According to TASK, Si2H7NS [Cc] ((001) biaxial strain, ε = -0.75%) (remark: doubtful: the cells may differ in a second way, such as a distortion that only some of them made, so their differences needn't come from the stated change) has a conduction-band effective mass of 0.80 m0. According to EAM (force field), CoCu4Al7 [Cmm2] (at 8 GPa) has a V/N of 14.1 Å^3/atom. According to HSE06 hybrid DFT, Zn4Te2SSe [Cm] has a calculated E_gap of 1.92 eV. At the RPA@r2SCAN level, CdSiO3 [R-3c] (remark: doubtful: it includes the strain energy of another functional's geometry) shows an enthalpy of formation of -2.15 eV atom⁻¹. When CdSiO3 (phase not stated) is measured, the formation enthalpy is -283.9 kcal/mol (298 K).